DFT results

Crystal	System	Theory	Remark	Result
hydroxylated m-ZrO2(-111) with 4.5 bridging OH/nm²	reaction O-H* + HfCp2Cl2 → O-Hf(C5H5)Cl2* + CpH (HfCp2Cl2 = dichlorobis(cyclopentadienyl)hafnium), 1.33 nm² periodic slab model	HSE06-D3(BJ)//r2SCAN+rVV10	not checked against measurements; other bonds change too; the gaseous product is hardly bound there	reaction energy with the products still adsorbed, referenced to the separated reactants -1.29 eV
reaction RuO(cymene)* → RuO* + cymene* on Ru(10-15)	cymene: p-cymene	RPBE//rev-vdW-DF2	this method puts whole depositions too far uphill; a bond is so stretched that an adsorbate may be little more than its pieces	ΔE of reaction with adsorbates at infinite separation -0.44 eV